Computed values

crystal, space group, system, functional, result
Hf3Zr3PtSb2, P-62m, -, r2SCAN+rVV10, E_form -0.82 eV atom⁻¹
KAlTe2, P42/m, -1.5% equibiaxial strain in (001), MACE-MPA-0+D3(BJ) (machine-learned potential), E_strain 1.213 meV atom⁻¹; average of the two in-plane principal stresses (tension taken as positive) -0.313 GPa
pyrite-type IrO2, -, "+3% biaxial strain in (001), no Poisson relaxation", PET-OMat-S (machine-learned potential), E_strain 33.59 meV atom⁻¹; average of the two in-plane principal stresses (tension taken as positive) 16.97 GPa
SrPdS2O, Cmcm, -, GGA-PBEsol, lowest zone-center optical phonon frequency (negative if imaginary) -97.09 1/cm